[r2SCAN+rVV10] H2O2/m-HfO2(001) (clean surface), intact molecule, surface coverage 0.95 nm^-2 (remark: the surface is metastable, as it has a lower form; at best metastable, as a reacted form is lower in r2SCAN+rVV10; a bond of the surface opens): slab deformation energy = 0.33 eV, adsorbate preparation energy = 0.16 eV, interaction energy between the deformed adsorbate and the deformed surface = -2.29 eV, non-local van der Waals contribution to the adsorption energy = -0.18 eV, ΔE_ZPE on adsorption = 0.03 eV, highest harmonic ν̃ of the adsorbate = 3759 cm⁻¹